DFT results

We ran r²SCAN+rVV10 on the etch step (*O)3SiH + HCl(g) → (*O)3SiCl + H2(g) (HCl replacing H) on α-cristobalite SiO2(101) with 4.9 Si-H per nm² (simulation cell of 1.63 nm²) (remark: charges from the smooth valence density) and found that its partial charge (Bader) on the reacting silicon at the transition state is 3.16 e and its partial charge (Bader) on the reacting chlorine at the transition state is -0.61 e.